When TiTaN2 (P4/mmm) is calculated with r²SCAN, with independent particles, the imaginary part of the film's refractive index at 248 nm is 1.09 and the film RI at 248 nm is 2.20.

When Y2FeCrO6 (P2_1/c) is calculated with r²SCAN+U with the gap of HSE06, with independent particles, the imaginary part of the film's refractive index at 248 nm is 0.37 and the film RI at 248 nm is 2.66.

When LiMn3O6 (Cm) is calculated with r²SCAN with the gap of HSE06, with independent particles, the imaginary part of the film's refractive index at 248 nm is 1.12 and the film RI at 248 nm is 2.85.

When KSbO3-type La3Ir3O11 is calculated with r²SCAN, with independent particles, the imaginary part of the film's refractive index at 248 nm is 0.65 and the film RI at 248 nm is 2.36.